Task: estimate the PBE result for CsAuBr4 (P21/c, no. 14).
Answer: volume 41.0 Å³ per atom

Task: estimate the r2SCAN+rVV10 result for InGaS3 (Cmc21).
Answer: energy of formation -0.80 eV per atom

Q: What does r2SCAN+U give for GaTaF6 (R-3, no. 148)?
A: The net moment is 0.00 μB per atom.

Q: What does PBE give for MgTi10H8 (Immm, no. 71)?
A: The density is 4.18 g/cm³, the energy above competing phases is 63 meV/atom, the cohesive energy is 4.06 eV/atom and the states at Fermi level is 0.89 per eV per atom.

Task: estimate the r2SCAN result for Ni3N (R-3c, no. 167).
Answer: volume 9.7 Å³ per atom

Task: estimate the HSE06 result for Ir2Se2BrCl (Pmm2).
Answer: calculated band gap 0.69 eV

Q: What does r2SCAN+rVV10 give for NaAg3O2 (Ibam, no. 72)?
A: The energy of formation is -0.57 eV per atom.

Task: estimate the r2SCAN result for Mg2ScRuO6 (P-1, no. 2).
Answer: volume 10.8 Å³ per atom